Compound, Symmetry, Case, Method, Result
CdSn3Se4, P4/mmm, -, r2SCAN meta-GGA, density of states within about 0.4 eV of the Fermi energy 0.093 states/eV per atom
Hf2IrAl3, R-3m, "neutral Al-on-Hf antisite, 24-atom cell", HSE06 hybrid DFT, density of states within about 0.4 eV of the Fermi energy 0.445 states/eV per atom
Co3Ru4Mo, Cmm2, "W(Mo) center, 1 out of 4", r2SCAN meta-GGA, density of states within about 0.4 eV of the Fermi energy 0.974 states/eV per atom; spin polarisation in the vicinity of the Fermi level -7.18 %; net spin magnetisation per cell 15.8 μ_B; largest single-site spin moment (m_max) 1.476 μ_B
PdAu2In, I-4m2, "neutral Pd-on-In antisite, 32-atom cell", HSE12s, density of states within about 0.4 eV of the Fermi energy 0.280 states/eV per atom
Ag4ScY, P-1, -, GAM, density of states within about 0.4 eV of the Fermi energy 0.510 states/eV per atom
D022 Al3Nb, -, -, r2SCAN meta-GGA, density of states within about 0.4 eV of the Fermi energy 0.161 states/eV per atom
Ga8PtNiIr2Sr4, Cm, -, r2SCAN meta-GGA, density of states within about 0.4 eV of the Fermi energy 0.450 states/eV per atom; ΔE_mix vs. Amm2 Sr2IrPtGa4 and Amm2 Sr2IrNiGa4 1.096 meV atom⁻¹
1T-NbS2, -, -, GFN1-xTB (tight binding), density of states within about 0.4 eV of the Fermi energy 0.930 states/eV per atom